When SnZnSSe (P63mc) is calculated with vdW-DF-C09, the volume is 27.5 Å³/atom.